Relaxed structures from a DFT study of Al(N(CH3)2)(Me-amd) adsorbed on Al/Cu-terminated θ-CuAl2(101)

They can include metastable forms and reference structures, such as a clean host or a free molecule. Learned potentials proposed many of the starting structures, and made any amorphous part.

A slab (Al65C6Cu32H15N3), relaxed in rev-vdW-DF2 with the first 40 atoms held:
121
Lattice="14.366 0 0 -5.9777 13.0633 0 0 0 25" pbc="T T F"
Al 4.841 0.175 6
Al 9.481 1.808 6
Al -0.245 3.441 6
Al 4.395 5.074 6
Al 9.035 6.707 6
Al -0.691 8.339 6
Al 3.949 9.972 6
Al 8.589 11.605 6
Cu 0.677 1.055 6.348
Cu 5.317 2.688 6.348
Cu 9.958 4.321 6.348
Cu 0.232 5.954 6.348
Cu 4.872 7.587 6.348
Cu 9.512 9.22 6.348
Cu -0.214 10.852 6.348
Cu 4.426 12.485 6.348
Al 12.49 0.901 6.696
Al 2.764 2.534 6.696
Al 7.404 4.167 6.696
Al -2.322 5.8 6.696
Al 2.318 7.433 6.696
Al 6.958 9.066 6.696
Al -2.768 10.699 6.696
Al 1.872 12.332 6.696
Al 7.045 1.556 7.896
Al 11.685 3.189 7.896
Al 1.959 4.822 7.896
Al 6.599 6.455 7.896
Al -3.127 8.088 7.896
Al 1.513 9.721 7.896
Al 6.153 11.353 7.896
Al -3.573 12.986 7.896
Cu 4.492 1.402 8.244
Cu 9.132 3.035 8.244
Cu -0.594 4.668 8.244
Cu 4.046 6.301 8.244
Cu 8.686 7.934 8.244
Cu -1.04 9.567 8.244
Cu 3.6 11.2 8.244
Cu 8.24 12.833 8.244
Al 10.014 0.639 8.582
Al 0.304 2.278 8.593
Al 4.951 3.909 8.584
Al 9.59 5.53 8.598
Al -0.117 7.186 8.57
Al 4.5 8.804 8.593
Al 9.137 10.445 8.585
Al -0.578 12.082 8.581
Al 12.463 0.828 9.721
Al -2.332 5.787 9.723
Al -2.783 10.673 9.741
Al 2.749 2.481 9.764
Al 7.375 4.11 9.773
Al 2.304 7.383 9.768
Al 6.937 9.012 9.766
Al 1.849 12.275 9.775
Cu 3.193 4.991 10.145
Cu 7.818 6.627 10.141
Cu -1.893 8.284 10.111
Cu 2.735 9.889 10.148
Cu 7.379 11.516 10.145
Cu 3.636 0.094 10.156
Cu 8.263 1.724 10.152
Cu -1.449 3.381 10.189
Al 5.716 1.522 10.508
Al 10.341 3.131 10.514
Al 0.649 4.798 10.505
Al 5.274 6.416 10.509
Al 9.902 8.094 10.471
Al 0.184 9.692 10.513
Al 4.825 11.302 10.506
Al -4.889 12.928 10.503
Al 9.947 0.555 11.635
Al 0.251 2.191 11.612
Al 4.881 3.852 11.648
Al 9.522 5.507 11.585
Al -0.219 7.121 11.627
Al 4.418 8.734 11.651
Al 9.057 10.387 11.665
Al -0.658 12.008 11.652
Cu 12.07 1.91 11.948
Cu -2.742 6.932 11.944
Cu 7.421 0.34 12.045
Cu 2.35 3.608 12.034
Cu 7 5.243 12.045
Cu 1.887 8.509 12.043
Cu 6.531 10.128 12.04
Cu -3.186 11.768 12.047
Al 12.016 4.495 12.289
Al 2.323 6.117 12.341
Al 6.94 7.737 12.346
Al -2.777 9.381 12.315
Al 6.498 12.616 12.348
Al 2.749 1.21 12.351
Al 7.373 2.838 12.356
Al 1.857 11.009 12.358
Al -2.426 6.592 14.22
N 12.188 4.639 14.277
H -0.048 4.744 14.251
H 10.126 4.231 14.623
H -0.706 3.144 14.686
C -0.854 4.232 14.803
H 11.211 2.837 14.877
C 11.112 3.929 15.009
H 0.616 7.755 15.145
H 8.751 6.825 15.295
N -1.417 7.55 15.546
N 10.768 7.232 15.602
H 9.083 8.537 15.622
H -0.177 9.283 15.565
C -0.148 8.203 15.795
H -0.768 4.49 15.873
C 9.375 7.506 15.89
H 11.157 4.168 16.086
C -2.572 7.922 16.122
H -2.795 9.986 16.57
H 0.181 8.079 16.841
H 9.133 7.341 16.953
C -2.705 9.03 17.113
H -3.601 8.908 17.733
H -1.819 9.095 17.757

A slab (Al65C6Cu32H15N3), relaxed in rev-vdW-DF2 with the first 40 atoms held:
121
Lattice="14.366 0 0 -5.9777 13.0633 0 0 0 25" pbc="T T F"
Al 4.841 0.175 6
Al 9.481 1.808 6
Al -0.245 3.441 6
Al 4.395 5.074 6
Al 9.035 6.707 6
Al -0.691 8.339 6
Al 3.949 9.972 6
Al 8.589 11.605 6
Cu 0.677 1.055 6.348
Cu 5.317 2.688 6.348
Cu 9.958 4.321 6.348
Cu 0.232 5.954 6.348
Cu 4.872 7.587 6.348
Cu 9.512 9.22 6.348
Cu -0.214 10.852 6.348
Cu 4.426 12.485 6.348
Al 12.49 0.901 6.696
Al 2.764 2.534 6.696
Al 7.404 4.167 6.696
Al -2.322 5.8 6.696
Al 2.318 7.433 6.696
Al 6.958 9.066 6.696
Al -2.768 10.699 6.696
Al 1.872 12.332 6.696
Al 7.045 1.556 7.896
Al 11.685 3.189 7.896
Al 1.959 4.822 7.896
Al 6.599 6.455 7.896
Al -3.127 8.088 7.896
Al 1.513 9.721 7.896
Al 6.153 11.353 7.896
Al -3.573 12.986 7.896
Cu 4.492 1.402 8.244
Cu 9.132 3.035 8.244
Cu -0.594 4.668 8.244
Cu 4.046 6.301 8.244
Cu 8.686 7.934 8.244
Cu -1.04 9.567 8.244
Cu 3.6 11.2 8.244
Cu 8.24 12.833 8.244
Al 10.037 0.632 8.598
Al 0.329 2.287 8.57
Al 4.947 3.905 8.593
Al 9.583 5.546 8.585
Al -0.131 7.184 8.581
Al 4.482 8.804 8.581
Al 9.138 10.442 8.593
Al -0.58 12.073 8.584
Al 12.481 0.888 9.724
Al -2.337 5.774 9.741
Al 6.931 8.992 9.72
Al 2.75 2.484 9.768
Al 7.384 4.113 9.767
Al 2.295 7.376 9.775
Al -2.783 10.646 9.763
Al 1.844 12.274 9.773
Cu 3.64 0.092 10.145
Cu 8.265 1.728 10.141
Cu -1.447 3.385 10.111
Cu 3.181 4.99 10.148
Cu 7.825 6.616 10.145
Cu -1.895 8.259 10.156
Cu 2.731 9.888 10.152
Cu 7.385 11.545 10.189
Al 5.721 1.517 10.509
Al 10.349 3.194 10.473
Al 0.63 4.793 10.513
Al 5.272 6.403 10.506
Al 9.924 8.028 10.502
Al 0.184 9.687 10.508
Al 4.809 11.296 10.513
Al -4.883 12.962 10.505
Al 9.969 0.609 11.587
Al 0.228 2.223 11.627
Al 4.415 8.719 11.634
Al 9.086 10.355 11.61
Al -0.65 12.017 11.648
Al 4.864 3.835 11.651
Al 9.504 5.487 11.665
Al -0.211 7.109 11.651
Cu 12.071 2.033 11.947
Cu 6.538 10.074 11.947
Cu 7.447 0.344 12.045
Cu 2.334 3.61 12.042
Cu 6.977 5.229 12.039
Cu -2.74 6.869 12.046
Cu 1.89 8.504 12.045
Cu -3.181 11.772 12.034
Al 2.771 1.218 12.34
Al 7.388 2.838 12.348
Al 12.038 4.482 12.317
Al 6.944 7.717 12.347
Al 6.485 12.658 12.289
Al 2.303 6.11 12.358
Al -2.783 9.374 12.35
Al 1.842 11.003 12.356
Al 12.425 1.693 14.218
H -5.566 12.879 14.243
N 6.67 12.8 14.275
H 4.603 12.418 14.627
H 8.124 11.287 14.679
C 7.99 12.376 14.797
H 5.672 11.011 14.881
C 5.587 12.104 15.011
H 1.132 2.782 15.135
H 9.249 1.995 15.308
N -0.903 2.619 15.545
N 11.276 2.345 15.615
H 0.386 4.315 15.619
H 9.625 3.692 15.667
C 0.386 3.226 15.807
C 9.892 2.649 15.913
H 8.081 12.634 15.866
C 12.321 3.004 16.138
H 5.638 12.344 16.087
H -2.202 5.063 16.638
H 0.718 3.052 16.845
H 9.65 2.469 16.974
C 12.224 4.09 17.157
H 11.326 3.981 17.776
H -1.252 4.112 17.799

A slab (Al65C6Cu32H15N3), relaxed in rev-vdW-DF2 with the first 40 atoms held:
121
Lattice="14.366 0 0 -5.9777 13.0633 0 0 0 25" pbc="T T F"
Al 4.841 0.175 6
Al 9.481 1.808 6
Al -0.245 3.441 6
Al 4.395 5.074 6
Al 9.035 6.707 6
Al -0.691 8.339 6
Al 3.949 9.972 6
Al 8.589 11.605 6
Cu 0.677 1.055 6.348
Cu 5.317 2.688 6.348
Cu 9.958 4.321 6.348
Cu 0.232 5.954 6.348
Cu 4.872 7.587 6.348
Cu 9.512 9.22 6.348
Cu -0.214 10.852 6.348
Cu 4.426 12.485 6.348
Al 12.49 0.901 6.696
Al 2.764 2.534 6.696
Al 7.404 4.167 6.696
Al -2.322 5.8 6.696
Al 2.318 7.433 6.696
Al 6.958 9.066 6.696
Al -2.768 10.699 6.696
Al 1.872 12.332 6.696
Al 7.045 1.556 7.896
Al 11.685 3.189 7.896
Al 1.959 4.822 7.896
Al 6.599 6.455 7.896
Al -3.127 8.088 7.896
Al 1.513 9.721 7.896
Al 6.153 11.353 7.896
Al -3.573 12.986 7.896
Cu 4.492 1.402 8.244
Cu 9.132 3.035 8.244
Cu -0.594 4.668 8.244
Cu 4.046 6.301 8.244
Cu 8.686 7.934 8.244
Cu -1.04 9.567 8.244
Cu 3.6 11.2 8.244
Cu 8.24 12.833 8.244
Al 10.039 0.651 8.581
Al 0.313 2.276 8.591
Al 4.956 3.899 8.615
Al 9.599 5.549 8.582
Al -0.138 7.174 8.595
Al 4.512 8.798 8.584
Al 9.144 10.44 8.586
Al -0.587 12.071 8.58
Al 12.472 0.855 9.763
Al 2.742 2.482 9.771
Al 7.401 4.14 9.757
Al -2.341 5.749 9.767
Al 2.299 7.374 9.775
Al 6.944 9.02 9.764
Al -2.792 10.646 9.767
Al 1.849 12.275 9.753
Cu 3.629 0.1 10.145
Cu -1.452 3.359 10.147
Cu 7.833 6.636 10.137
Cu -1.903 8.257 10.149
Cu 2.752 9.872 10.126
Cu 7.383 11.527 10.148
Cu 8.271 1.757 10.158
Cu 3.189 4.992 10.151
Al 5.717 1.535 10.519
Al 10.363 3.169 10.516
Al 0.635 4.787 10.51
Al 5.282 6.43 10.494
Al 9.912 8.058 10.509
Al 0.193 9.655 10.492
Al 4.826 11.325 10.514
Al -4.897 12.956 10.51
Al 9.964 0.594 11.634
Al 4.433 8.747 11.648
Al -0.651 11.994 11.573
Al 0.231 2.212 11.652
Al 4.889 3.868 11.654
Al 9.501 5.484 11.662
Al -0.213 7.106 11.652
Al 9.072 10.383 11.651
Cu 7.447 0.321 11.964
Cu 12.065 1.984 12.046
Cu 2.348 3.61 12.042
Cu 6.985 5.258 12.005
Cu -2.748 6.879 12.041
Cu 6.54 10.143 12.038
Cu -3.177 11.776 12.04
Cu 1.903 8.501 12.05
Al 12.05 4.489 12.341
Al 1.854 10.977 12.31
Al 6.52 12.655 12.335
Al 2.751 1.212 12.352
Al 7.371 2.866 12.439
Al 2.313 6.107 12.357
Al 6.955 7.745 12.351
Al -2.78 9.379 12.353
Al 7.67 0.639 14.264
H 9.761 2.751 14.323
N 7.639 2.58 14.426
H 8.919 4.246 14.812
H 5.559 2.677 14.869
C 8.918 3.147 14.914
H 6.444 4.204 15.128
C 6.51 3.106 15.225
H -1.426 12.826 15.213
H 4.877 13.059 15.256
H 4.374 11.362 15.377
H -0.798 11.186 15.456
N 2.83 12.823 15.54
N 0.626 12.769 15.564
C -0.701 12.234 15.79
C 4.188 12.377 15.772
H 9.077 2.885 15.974
C 1.747 12.215 16.05
H 6.636 2.845 16.29
H 1.823 10.11 16.319
H 4.446 12.386 16.844
C 1.786 11.02 16.944
H -0.991 12.289 16.853
H 0.888 10.96 17.571
H 2.679 11.025 17.579

A slab (Al65C6Cu32H15N3), relaxed in rev-vdW-DF2 with the first 40 atoms held:
121
Lattice="14.366 0 0 -5.9777 13.0633 0 0 0 25" pbc="T T F"
Al 4.841 0.175 6
Al 9.481 1.808 6
Al -0.245 3.441 6
Al 4.395 5.074 6
Al 9.035 6.707 6
Al -0.691 8.339 6
Al 3.949 9.972 6
Al 8.589 11.605 6
Cu 0.677 1.055 6.348
Cu 5.317 2.688 6.348
Cu 9.958 4.321 6.348
Cu 0.232 5.954 6.348
Cu 4.872 7.587 6.348
Cu 9.512 9.22 6.348
Cu -0.214 10.852 6.348
Cu 4.426 12.485 6.348
Al 12.49 0.901 6.696
Al 2.764 2.534 6.696
Al 7.404 4.167 6.696
Al -2.322 5.8 6.696
Al 2.318 7.433 6.696
Al 6.958 9.066 6.696
Al -2.768 10.699 6.696
Al 1.872 12.332 6.696
Al 7.045 1.556 7.896
Al 11.685 3.189 7.896
Al 1.959 4.822 7.896
Al 6.599 6.455 7.896
Al -3.127 8.088 7.896
Al 1.513 9.721 7.896
Al 6.153 11.353 7.896
Al -3.573 12.986 7.896
Cu 4.492 1.402 8.244
Cu 9.132 3.035 8.244
Cu -0.594 4.668 8.244
Cu 4.046 6.301 8.244
Cu 8.686 7.934 8.244
Cu -1.04 9.567 8.244
Cu 3.6 11.2 8.244
Cu 8.24 12.833 8.244
Al 10.03 0.649 8.582
Al 0.299 2.283 8.581
Al 4.953 3.914 8.588
Al 9.565 5.525 8.6
Al -0.136 7.18 8.583
Al 4.513 8.811 8.582
Al 9.144 10.441 8.591
Al -0.569 12.065 8.584
Al 12.47 0.843 9.719
Al -2.382 5.774 9.716
Al 2.736 2.49 9.756
Al 7.386 4.11 9.768
Al 2.312 7.389 9.755
Al 6.945 9.005 9.769
Al -2.781 10.654 9.767
Al 1.86 12.271 9.777
Cu 3.656 0.082 10.12
Cu 8.281 1.725 10.144
Cu -1.898 8.273 10.13
Cu 7.386 11.519 10.148
Cu -1.446 3.403 10.194
Cu 3.192 4.989 10.159
Cu 7.836 6.616 10.156
Cu 2.745 9.88 10.152
Al 0.662 4.829 10.42
Al 5.738 1.515 10.508
Al 10.381 3.191 10.544
Al 5.287 6.41 10.511
Al 9.922 8.047 10.512
Al 0.195 9.709 10.501
Al 4.827 11.305 10.513
Al -4.859 12.902 10.509
Al 0.288 2.16 11.515
Al 9.978 0.587 11.629
Al 4.897 3.832 11.639
Al -0.205 7.165 11.609
Al 9.081 10.371 11.65
Al 9.601 5.47 11.686
Al 4.438 8.731 11.655
Al -0.643 12.015 11.66
Cu 7.452 0.339 12.039
Cu 12.123 1.944 11.96
Cu 7.012 5.233 12.043
Cu -2.726 6.883 12.01
Cu 1.903 8.499 12.042
Cu 6.547 10.126 12.035
Cu -3.162 11.776 12.049
Cu 2.327 3.627 12.055
Al 2.923 1.231 12.293
Al 2.317 6.102 12.325
Al 6.975 7.738 12.346
Al 6.487 12.621 12.331
Al 7.44 2.845 12.352
Al -1.555 4.755 12.35
Al -2.759 9.375 12.351
Al 1.873 11.003 12.365
Al 1.008 3.716 14.05
N -0.817 4.458 14.201
H 12.554 2.577 14.413
H -0.027 6.426 14.496
H 0.081 0.474 14.636
C 12.631 3.544 14.937
H 11.621 3.986 15.003
C -0.753 5.741 14.96
H -1.737 6.24 14.964
N 1.085 2.188 15.255
H 1.667 0.14 15.357
C 0.774 0.786 15.431
N 2.016 4.142 15.647
H 2.884 6.028 15.59
C 1.94 2.86 16.034
H -1.361 3.361 15.958
H 4.042 4.733 15.955
H -0.438 5.546 15.999
C 3.008 5.078 16.13
H 0.281 0.592 16.4
H 3.575 1.654 16.669
C 2.753 2.235 17.12
H 2.888 5.29 17.206
H 2.145 1.535 17.708
H 3.189 2.988 17.786
